| formula | symmetry | system | method | quadrupole coupling eQVzz/h of ⁶⁹Ga [MHz] | net spin on the atom (in its Voronoi cell) [electrons] |
|---|---|---|---|---|---|
| wurtzite GaN | P63mc | Mo on Ga's site, charge +2, spin 1/2, about Cs symmetry, nucleus: Ga with 4 N at 1.92 to 2.03 Å, 3.22 Å from the atom with the most spin, mean of 2 alike | r2SCAN on HSE06 geometries | 28.4 | 0.011 |
| β-Ga2O3 | C2/m | Ir on Ga's site, charge +2, spin 1, on the Ga site with 6 O at a mean 2.00 Å, about Cs symmetry, nucleus: Ga with 4 O at 1.82 to 1.90 Å, 3.41 Å from the atom with the most spin, mean of 2 alike | r2SCAN on HSE06 geometries | 24.0 | 0.000 |